Calculated properties

compound	symmetry	method	remark	result
La$_3$YBi$_2$Sb$_2$	Cmmm	PET-OMat-S (machine-learned potential)	-	Voigt–Reuss–Hill shear modulus 24.67 GPa; isotropic Young's modulus in the Voigt–Reuss–Hill (VRH) scheme 63.53 GPa; highest Γ-point phonon frequency of the simulation cell 143.9 cm^-1; La$_3$YSb$_4$–La$_3$YBi$_4$ mixing energy (Cmmm endmembers as reference) 6.421 meV per atom; ν$_{VRH}$ 0.288; polycrystalline longitudinal elastic wave velocity v$_l$ 3.445 km/s
Cd$_8$TeSe$_4$S$_3$	Cm	SevenNet-l3i5 (machine-learned potential)	-	Voigt–Reuss–Hill shear modulus 13.88 GPa; isotropic Young's modulus in the Voigt–Reuss–Hill (VRH) scheme 37.91 GPa; highest Γ-point phonon frequency of the simulation cell 248.6 cm^-1; Cd$_2$SeS–Cd$_2$TeSe mixing energy (Pmc21 endmembers as reference) 8.620 meV per atom; ν$_{VRH}$ 0.365; polycrystalline longitudinal elastic wave velocity v$_l$ 3.580 km/s
Cs$_2$PtHgBr$_6$	I4/mmm	GGA-PBEsol	-	Voigt–Reuss–Hill shear modulus 7.69 GPa; isotropic Young's modulus in the Voigt–Reuss–Hill (VRH) scheme 20.06 GPa; elastic constant C$_{11}$ 24.97 GPa; elastic constant C$_{12}$ 16.85 GPa; elastic constant C$_{13}$ 5.98 GPa
MnCoFe6Ni16	Cmmm	PET-OMat-S (machine-learned potential)	-	Voigt–Reuss–Hill shear modulus 88.64 GPa; isotropic Young's modulus in the Voigt–Reuss–Hill (VRH) scheme 226.9 GPa; highest Γ-point phonon frequency of the simulation cell 313.2 cm^-1; MnFe$_3$Ni$_8$–CoFe$_3$Ni$_8$ mixing energy (Fmmm endmembers as reference) -0.017 meV per atom; ν$_{VRH}$ 0.280; polycrystalline longitudinal elastic wave velocity v$_l$ 5.789 km/s
V$_2$Mo$_2$Si$_7$Ge	Cm	PET-OMat-S (machine-learned potential)	-	Voigt–Reuss–Hill shear modulus 137.7 GPa; isotropic Young's modulus in the Voigt–Reuss–Hill (VRH) scheme 329.5 GPa; highest Γ-point phonon frequency of the simulation cell 401.9 cm^-1; VMoGe$_4$–VMoSi$_4$ mixing energy (Cmme endmembers as reference) 10.88 meV per atom; ν$_{VRH}$ 0.196; polycrystalline longitudinal elastic wave velocity v$_l$ 7.938 km/s
YCo$_3$Ir$_2$	P6/mmm	MACE-MPA-0 (machine-learned potential)	-	Voigt–Reuss–Hill shear modulus 71.12 GPa; isotropic Young's modulus in the Voigt–Reuss–Hill (VRH) scheme 186.0 GPa; elastic constant C$_{11}$ 243.9 GPa; elastic constant C$_{12}$ 106.4 GPa; elastic constant C$_{13}$ 113.2 GPa; elastic constant C$_{33}$ 305.1 GPa
CdZnGe$_2$As$_4$	I$\bar{4}$	GGA-PBEsol	-	Voigt–Reuss–Hill shear modulus 33.32 GPa; isotropic Young's modulus in the Voigt–Reuss–Hill (VRH) scheme 85.15 GPa; elastic constant C$_{11}$ 94.86 GPa; elastic constant C$_{12}$ 48.40 GPa; elastic constant C$_{13}$ 49.39 GPa; elastic constant C$_{33}$ 90.78 GPa
Zr$_2$In	C2/m	MACE-MPA-0 (machine-learned potential)	-	Voigt–Reuss–Hill shear modulus 39.90 GPa; isotropic Young's modulus in the Voigt–Reuss–Hill (VRH) scheme 105.1 GPa; ν$_{VRH}$ 0.317; polycrystalline longitudinal elastic wave velocity v$_l$ 4.516 km/s; transverse elastic wave velocity in the polycrystal 2.338 km/s; Θ$_D$ (elastic) 275.8 K
In$_7$AlP$_4$As$_4$	Pm	GGA-PBEsol	-	Voigt–Reuss–Hill shear modulus 30.47 GPa; isotropic Young's modulus in the Voigt–Reuss–Hill (VRH) scheme 78.74 GPa; ν$_{VRH}$ 0.292; empirically predicted hardness H$_V$ 4.601 GPa
BaSrAl$_4$Ge$_4$	Cmmm	PET-MAD-S 1.6 (machine-learned potential)	doubtful: it relaxed to a cell whose proportions differ from the given one's by over 8%	Voigt–Reuss–Hill shear modulus 21.53 GPa; isotropic Young's modulus in the Voigt–Reuss–Hill (VRH) scheme 56.21 GPa; highest Γ-point phonon frequency of the simulation cell 344.9 cm^-1; ν$_{VRH}$ 0.305; polycrystalline longitudinal elastic wave velocity v$_l$ 4.127 km/s; transverse elastic wave velocity in the polycrystal 2.186 km/s
TiV$_3$In$_2$	Amm2	PET-OMat-S (machine-learned potential)	-	Voigt–Reuss–Hill shear modulus 60.04 GPa; isotropic Young's modulus in the Voigt–Reuss–Hill (VRH) scheme 153.4 GPa; highest Γ-point phonon frequency of the simulation cell 259.7 cm^-1; V$_2$In–Ti$_2$In mixing energy (I4/mmm endmembers as reference) 37.24 meV per atom; ν$_{VRH}$ 0.277; polycrystalline longitudinal elastic wave velocity v$_l$ 5.254 km/s
Rb2PdSe2	Immm	GGA-PBEsol	-	Voigt–Reuss–Hill shear modulus 14.10 GPa; isotropic Young's modulus in the Voigt–Reuss–Hill (VRH) scheme 36.52 GPa; ν$_{VRH}$ 0.295; polycrystalline longitudinal elastic wave velocity v$_l$ 3.099 km/s; transverse elastic wave velocity in the polycrystal 1.671 km/s; Θ$_D$ (elastic) 181.5 K
Y3Ru2Ni	P4/mmm	PET-OMat-S (machine-learned potential)	-	Voigt–Reuss–Hill shear modulus 39.00 GPa; isotropic Young's modulus in the Voigt–Reuss–Hill (VRH) scheme 103.3 GPa; elastic constant C$_{11}$ 180.3 GPa; elastic constant C$_{12}$ 56.92 GPa; elastic constant C$_{13}$ 63.49 GPa; elastic constant C$_{33}$ 158.1 GPa
Co$_2$PtNi$_3$	R$\bar{3}$m	PET-OMat-S (machine-learned potential)	-	Voigt–Reuss–Hill shear modulus 88.26 GPa; isotropic Young's modulus in the Voigt–Reuss–Hill (VRH) scheme 230.4 GPa; elastic constant C$_{11}$ 341.8 GPa; elastic constant C$_{12}$ 145.4 GPa; elastic constant C$_{13}$ 109.8 GPa; elastic constant C$_{33}$ 363.1 GPa
CuInAl	Ima2	PET-OMat-S (machine-learned potential)	-	Voigt–Reuss–Hill shear modulus 19.39 GPa; isotropic Young's modulus in the Voigt–Reuss–Hill (VRH) scheme 53.48 GPa; ν$_{VRH}$ 0.379
Al$_6$Sb$_5$As	P$\bar{6}$2m	MACE-MPA-0 (machine-learned potential)	-	Voigt–Reuss–Hill shear modulus 17.87 GPa; isotropic Young's modulus in the Voigt–Reuss–Hill (VRH) scheme 48.35 GPa; highest Γ-point phonon frequency of the simulation cell 239.7 cm^-1; AlAs–AlSb mixing energy (P63/mmc endmembers as reference) 8.186 meV per atom; ν$_{VRH}$ 0.353; polycrystalline longitudinal elastic wave velocity v$_l$ 3.900 km/s
AgBS$_2$	P2$_1$	GGA-PBEsol	-	Voigt–Reuss–Hill shear modulus 20.43 GPa; isotropic Young's modulus in the Voigt–Reuss–Hill (VRH) scheme 53.24 GPa; ν$_{VRH}$ 0.303; polycrystalline longitudinal elastic wave velocity v$_l$ 4.117 km/s; transverse elastic wave velocity in the polycrystal 2.190 km/s
Mg$_2$NiBr$_6$	C2/m	rVV10	-	Voigt–Reuss–Hill shear modulus 12.16 GPa; isotropic Young's modulus in the Voigt–Reuss–Hill (VRH) scheme 31.25 GPa; largest atomic spin magnetic moment 1.421 Bohr magnetons; ν$_{VRH}$ 0.285
WRhNi6	I4/mmm	SevenNet-l3i5 (machine-learned potential)	-	Voigt–Reuss–Hill shear modulus 77.02 GPa; isotropic Young's modulus in the Voigt–Reuss–Hill (VRH) scheme 208.6 GPa; elastic constant C$_{11}$ 349.6 GPa; elastic constant C$_{12}$ 222.2 GPa; elastic constant C$_{13}$ 215.6 GPa; elastic constant C$_{33}$ 232.4 GPa
RbNa$_2$Au$_3$Sb$_2$	R$\bar{3}$m	SevenNet-l3i5+D3(BJ) (machine-learned potential)	-	Voigt–Reuss–Hill shear modulus 10.83 GPa; isotropic Young's modulus in the Voigt–Reuss–Hill (VRH) scheme 29.00 GPa; elastic constant C$_{11}$ 49.29 GPa; elastic constant C$_{12}$ 32.61 GPa; elastic constant C$_{13}$ 22.66 GPa; elastic constant C$_{33}$ 30.76 GPa
LaAlWO$_6$	P312	GGA-PBEsol	-	Voigt–Reuss–Hill shear modulus 56.67 GPa; isotropic Young's modulus in the Voigt–Reuss–Hill (VRH) scheme 150.9 GPa; elastic constant C$_{11}$ 274.8 GPa; elastic constant C$_{12}$ 128.3 GPa; elastic constant C$_{13}$ 97.53 GPa
Cr2CoGe	F-43m	MACE-MPA-0 (machine-learned potential)	-	Voigt–Reuss–Hill shear modulus 65.49 GPa; isotropic Young's modulus in the Voigt–Reuss–Hill (VRH) scheme 176.0 GPa; elastic constant C$_{11}$ 236.9 GPa; elastic constant C$_{12}$ 162.5 GPa; elastic constant C$_{44}$ 95.65 GPa; ν$_{VRH}$ 0.343
Cd$_3$HgSeTe$_3$	Cm	Stillinger-Weber (force field)	-	Voigt–Reuss–Hill shear modulus 19.93 GPa; isotropic Young's modulus in the Voigt–Reuss–Hill (VRH) scheme 52.06 GPa; ν$_{VRH}$ 0.306; polycrystalline longitudinal elastic wave velocity v$_l$ 3.334 km/s; transverse elastic wave velocity in the polycrystal 1.763 km/s; Θ$_D$ (elastic) 184.1 K
TiNbCu	P4/nmm	PET-OMat-S (machine-learned potential)	-	Voigt–Reuss–Hill shear modulus 35.23 GPa; isotropic Young's modulus in the Voigt–Reuss–Hill (VRH) scheme 97.26 GPa; elastic constant C$_{11}$ 177.3 GPa; elastic constant C$_{12}$ 123.7 GPa; elastic constant C$_{13}$ 100.3 GPa; elastic constant C$_{33}$ 215.0 GPa